Calculated properties

| formula | symmetry | system | method | remark | Fermi contact hyperfine coupling a_iso of ¹⁷O [MHz] | anisotropic part b of the ¹⁷O hyperfine interaction (A∥ = a_iso + 2b) [MHz] | site spin magnetisation (Voronoi-cell integration) [electrons] |
|---|---|---|---|---|---|---|---|
| rutile TiO2 | P4_2/mnm | Ir_{Ti} center, charge +3, spin 1, about D2h symmetry, nucleus: O with 3 Ti at 1.93 to 2.01 Å, 3.5 Å from the atom with the most spin, mean of 4 alike | DD-PBE0 on HSE06 geometries | the ground state is unsure | -0.61 | -1.16 | 0.013 |